{"compound": "AgLaPt", "space_group": "No. 62", "method": "r²SCAN", "position of the reflectivity dip [nm]": 500, "R_min at the reflectivity dip [%]": 38}
{"compound": "S₆TeTi₂", "space_group": "No. 12", "method": "r2SCAN+SOC", "r2SCAN+SOC band gap [eV]": 0.25}
{"compound": "LaOSe₂Sn", "space_group": "No. 129", "method": "r2SCAN+rVV10", "bandwidth of hyperbolic dispersion [eV]": 0.78, "mean imaginary part of the interband dielectric function from 800 to 2500 nm": 2.7}
{"compound": "Ag₂La₂Si₃", "space_group": "No. 63", "method": "r²SCAN", "mean net atomic charge of La from Bader analysis [e]": 1.46, "mean net atomic charge of Ag from Bader analysis [e]": -0.37, "mean net atomic charge of Si from Bader analysis [e]": -0.73}
{"compound": "Ba₂Br₂O", "space_group": "No. 72", "method": "r2SCAN+rVV10", "shear modulus G [GPa]": 10.7, "Young's modulus [GPa]": 28.8, "Poisson's ratio ν": 0.35, "ρ [g/cm^3]": 4.83, "incompressibility K [GPa]": 31.3, "elastic anisotropy (universal index)": 1.8}
{"compound": "Ba₂O₄Th", "space_group": "No. 55", "method": "r²SCAN", "magnitude of C_Q(Th) [MHz]": 3943, "position of the highest-frequency peak in the thorium NQR spectrum [MHz]": 1182}
{"compound": "O₈Rb₈Rh₃", "space_group": "No. 12", "method": "r2SCAN+rVV10", "μ_0M_s [T]": 0.060, "spin polarization ratio at the Fermi level [%]": -28}
{"compound": "Cu₂NdSi₂", "space_group": "No. 139", "method": "r²SCAN", "reflectivity at 450 nm [%]": 49, "reflectivity at 550 nm [%]": 48, "reflectivity at 633 nm [%]": 53, "reflectivity at 650 nm [%]": 53}
{"compound": "Ba2Zn3Ga5", "space_group": "P-4m2", "method": "r²SCAN", "Ga 4p PDOS per atom integrated over occupied states": 2.5, "gallium 4p band centre (filled states only, Fermi level at zero) [eV]": -2.78}
{"compound": "F₅HSn", "space_group": "No. 15", "method": "r2SCAN+rVV10", "hull distance [meV atom⁻¹]": 46, "cohesive energy of the solid [eV per atom]": 3.80, "ρ [g/cm^3]": 4.23, "E_form (SOC) [eV per atom]": -2.339}
{"compound": "B₂Ru₅Ta₂Ti", "space_group": "No. 127", "method": "r²SCAN", "Im ε_inter at ħω = 0.5 eV": 38, "Im ε_inter at ħω = 0.75 eV": 14, "Im ε_inter at ħω = 1 eV": 6.7, "Im ε_inter at ħω = 1.25 eV": 10, "Im ε_inter at ħω = 1.5 eV": 16, "Im ε_inter at ħω = 2 eV": 29}
{"compound": "C₁₀H₁₄Cu₂I₂N₄Se₂", "space_group": "No. 14", "method": "HSE06", "calculated bandgap [eV]": 3.55}
{"compound": "Li3BiMg2O6", "space_group": "C2/m", "method": "r²SCAN", "magnitude of C_Q(Mg) [MHz]": 1.81, "position of the highest-frequency peak in the magnesium NQR spectrum [MHz]": 0.542}
{"compound": "Ag₂BS₄Sr", "space_group": "No. 121", "method": "r²SCAN", "formation enthalpy [eV per atom]": -0.84}
{"compound": "AuCa₂ClO₂", "space_group": "No. 166", "method": "r2SCAN shifted to the HSE06 gap", "E_onset (direct absorption, α = 1/μm) [eV]": 4.11, "calculated E_onset − E_g [eV]": 0.09, "E_onset (direct absorption, α = 10/μm) [eV]": 4.18, "direct absorption coefficient at 589 nm [per μm]": 0.00, "theoretical maximum power conversion efficiency of a 0.5 μm thick solar cell from direct absorption [%]": 0.0}
{"compound": "SSc₂Se₂", "space_group": "No. 12", "method": "r2SCAN shifted to the HSE06 gap", "calculated E_onset − E_g [eV]": 0.96, "E_onset (direct absorption, α = 10/μm) [eV]": 2.70, "direct absorption coefficient at 589 nm [per μm]": 0.00, "theoretical maximum power conversion efficiency of a 0.5 μm thick solar cell from direct absorption [%]": 7.0}